{"compound": "P6_3mc ZnO with a substitutional La_Zn concentration of 5.9×10²⁰ cm⁻³ (1.39% of Zn sites)", "system": "periodic array of neutral dopants, at the undoped r2SCAN lattice, no spin-orbit coupling", "method": "LAK on r²SCAN geometries", "remark": "the same calculation in HSE06 missed its lab check", "optical effective mass along the c axis (undoped host, rigid bands, same electron concentration) [m₀]": 0.389, "optical effective mass normal to c of the undoped host at the same electron density in the rigid-band approximation [m₀]": 0.403}
{"compound": "Te_P-doped InAlP2 (P-4m2) at 6.25% site fraction, 1.4×10²¹ Te/cm³", "system": "ordered alloy, periodic array of neutral dopants, at the undoped r2SCAN lattice, no spin-orbit coupling", "method": "TASK on r²SCAN geometries", "remark": "the same calculation in HSE06 missed its lab check", "optical effective mass along the c axis (undoped host, rigid bands, same electron concentration) [m₀]": 0.381, "optical effective mass normal to c of the undoped host at the same electron density in the rigid-band approximation [m₀]": 0.504}
{"compound": "InN (P63mc) with C on 6.25% of the In sites (2.0×10²¹ cm⁻³)", "system": "periodic array of neutral dopants, at the undoped r2SCAN lattice, site symmetry m, no spin-orbit coupling", "method": "LAK on r²SCAN geometries", "remark": "the same calculation in HSE06 missed its lab check; the host is distorted throughout the cell", "optical effective mass along the c axis (undoped host, rigid bands, same electron concentration) [m₀]": 0.532, "optical effective mass normal to c of the undoped host at the same electron density in the rigid-band approximation [m₀]": 0.569}
{"compound": "2H polytype of MoSe2 (P63/mmc) with antimony replacing 6.25% of the selenium (2.0×10²¹ dopant atoms per cm³)", "system": "bulk layered crystal, periodic array of neutral dopants, at the undoped r2SCAN+rVV10 lattice, no spin-orbit coupling", "method": "TASK on r²SCAN+rVV10 geometries", "remark": "the same calculation in HSE06 missed its lab check", "optical mass for E ∥ c in the rigid-band model of the undoped crystal at matched hole density [m₀]": 1.59, "m*_opt ⊥ c (rigid-band model of the undoped host at the same hole density) [m₀]": 0.857}
{"compound": "wurtzite CdSe (P63mc) with In on 1.39% of the Cd sites (2.4×10²⁰ cm⁻³)", "system": "periodic array of neutral dopants, at the undoped r2SCAN+rVV10 lattice, no spin-orbit coupling", "method": "r2SCAN meta-GGA", "remark": "the same calculation in HSE06 missed its lab check", "optical effective mass along the c axis (undoped host, rigid bands, same electron concentration) [m₀]": 0.243, "optical effective mass normal to c of the undoped host at the same electron density in the rigid-band approximation [m₀]": 0.270}
{"compound": "P6_3mc InN with a substitutional C_In concentration of 8.9×10²⁰ cm⁻³ (2.78% of In sites)", "system": "periodic array of neutral dopants, at the undoped r2SCAN lattice, site symmetry m, no spin-orbit coupling", "method": "LAK on r²SCAN geometries", "remark": "the same calculation in HSE06 missed its lab check", "optical effective mass along the c axis (undoped host, rigid bands, same electron concentration) [m₀]": 0.391, "optical effective mass normal to c of the undoped host at the same electron density in the rigid-band approximation [m₀]": 0.425}
{"compound": "Zn2SnO4 (P4122) with W at 3.1×10²¹ cm⁻³ on 12.5% of Zn sites", "system": "periodic array of neutral dopants, site beside 6 O, at the undoped r2SCAN lattice, site symmetry 2, no spin-orbit coupling", "method": "LAK on r²SCAN geometries", "remark": "the same calculation in HSE06 missed its lab check", "optical effective mass along the c axis (undoped host, rigid bands, same electron concentration) [m₀]": 0.566, "optical effective mass normal to c of the undoped host at the same electron density in the rigid-band approximation [m₀]": 0.579}
{"compound": "InGaZnO4 (R3m) with Tl on 11.1% of the Zn sites (1.4×10²¹ cm⁻³)", "system": "crystal with Ga and Zn in separate layers, periodic array of neutral dopants, at the undoped r2SCAN lattice, no spin-orbit coupling", "method": "HSE06 on r²SCAN geometries", "remark": "this method missed its lab check", "optical effective mass along the c axis (undoped host, rigid bands, same electron concentration) [m₀]": 0.534, "optical effective mass normal to c of the undoped host at the same electron density in the rigid-band approximation [m₀]": 0.424}
{"compound": "InGaZnO4 (space group R3m) with 4% Sb substitution on the Zn sublattice (4.9×10²⁰ cm⁻³)", "system": "crystal with Ga and Zn in separate layers, periodic array of neutral dopants, at the undoped r2SCAN lattice, site symmetry m, no spin-orbit coupling", "method": "LAK on r²SCAN geometries", "remark": "the same calculation in HSE06 missed its lab check", "optical effective mass along the c axis (undoped host, rigid bands, same electron concentration) [m₀]": 0.361, "optical effective mass normal to c of the undoped host at the same electron density in the rigid-band approximation [m₀]": 0.358}
{"compound": "2H-MoS2 (P63/mmc) substitutionally doped with rhenium to 7.7×10²⁰ cm⁻³ (4.17% of the molybdenum sites)", "system": "bulk layered crystal, periodic array of neutral dopants, at the undoped r2SCAN+rVV10 lattice, no spin-orbit coupling", "method": "HSE06 on r²SCAN+rVV10 geometries", "remark": "this method missed its lab check", "optical effective mass along the c axis (undoped host, rigid bands, same electron concentration) [m₀]": 1.37, "optical effective mass normal to c of the undoped host at the same electron density in the rigid-band approximation [m₀]": 0.522}
{"compound": "rhenium-doped R3m InGaZnO4 with a dopant concentration of 1.4×10²¹ cm⁻³ (11.1% of the indium sites)", "system": "crystal with Ga and Zn in separate layers, periodic array of neutral dopants, at the undoped r2SCAN lattice, no spin-orbit coupling", "method": "r2SCAN meta-GGA", "remark": "the same calculation in HSE06 missed its lab check", "optical effective mass along the c axis (undoped host, rigid bands, same electron concentration) [m₀]": 0.519, "optical effective mass normal to c of the undoped host at the same electron density in the rigid-band approximation [m₀]": 0.444}
{"compound": "wurtzite CdS (P63mc) with I on 6.25% of the S sites (1.2×10²¹ cm⁻³)", "system": "periodic array of neutral dopants, at the undoped r2SCAN+rVV10 lattice, no spin-orbit coupling", "method": "HSE06 on r²SCAN geometries", "remark": "this method missed its lab check", "optical effective mass along the c axis (undoped host, rigid bands, same electron concentration) [m₀]": 0.460, "optical effective mass normal to c of the undoped host at the same electron density in the rigid-band approximation [m₀]": 0.493}
{"compound": "Mo-substituted ZnO (P63mc, Zn-site dopant fraction 6.25%, dopant concentration 2.6×10²¹ cm⁻³)", "system": "periodic array of neutral dopants, at the undoped r2SCAN lattice, site symmetry m, no spin-orbit coupling", "method": "TASK on r²SCAN geometries", "remark": "the same calculation in HSE06 missed its lab check; another form is close in energy, and other methods may prefer it; dopant states pin the Fermi level, so the carrier count is an estimate", "optical effective mass along the c axis (undoped host, rigid bands, same electron concentration) [m₀]": 0.508, "optical effective mass normal to c of the undoped host at the same electron density in the rigid-band approximation [m₀]": 0.530}
{"compound": "Zr-substituted GaN (P63mc, Ga-site dopant fraction 2.78%, dopant concentration 1.2×10²¹ cm⁻³)", "system": "periodic array of neutral dopants, at the undoped r2SCAN lattice, no spin-orbit coupling", "method": "r2SCAN meta-GGA", "remark": "the same calculation in HSE06 missed its lab check", "optical effective mass along the c axis (undoped host, rigid bands, same electron concentration) [m₀]": 0.429, "optical effective mass normal to c of the undoped host at the same electron density in the rigid-band approximation [m₀]": 0.482}
{"compound": "2H-MoTe2 (P63/mmc) substitutionally doped with bromine to 4.1×10²⁰ cm⁻³ (1.56% of the tellurium sites)", "system": "bulk layered crystal, periodic array of neutral dopants, at the undoped r2SCAN+rVV10 lattice, site symmetry 3m, no spin-orbit coupling", "method": "LAK on r²SCAN+rVV10 geometries", "remark": "the same calculation in HSE06 missed its lab check; another form is close in energy, and other methods may prefer it", "optical effective mass along the c axis (undoped host, rigid bands, same electron concentration) [m₀]": 0.569, "optical effective mass normal to c of the undoped host at the same electron density in the rigid-band approximation [m₀]": 0.587}
{"compound": "heavily Bi-doped Si3Ge (P-4m2) with 1.04% substitution on the Si sublattice (3.8×10²⁰ cm⁻³)", "system": "ordered alloy, periodic array of neutral dopants, site beside 2 Si and 2 Ge, at the undoped r2SCAN lattice, site symmetry mm2, no spin-orbit coupling", "method": "LAK on r²SCAN geometries", "remark": "the same calculation in HSE06 missed its lab check; another form is close in energy, and other methods may prefer it", "optical effective mass along the c axis (undoped host, rigid bands, same electron concentration) [m₀]": 0.368, "optical effective mass normal to c of the undoped host at the same electron density in the rigid-band approximation [m₀]": 0.487}